Simulation summary

With r²SCAN+rVV10, we obtain for the interface between zinc(0001) and calcium fluoride (110) an interfacial separation of 2.66 angstrom.
Calculations on the interface between iridium(001) and vanadium pentoxide (001) with r²SCAN+rVV10 yield an interfacial separation of 1.63 angstrom.
Calculations on W(110) on TiSi2(010) (C54 structure) with r²SCAN+rVV10 yield an interfacial separation of 1.82 angstrom.
Calculations on CuAu(101) on Li2O(111) (antifluorite structure) with r²SCAN+rVV10 yield an interfacial separation of 2.52 angstrom.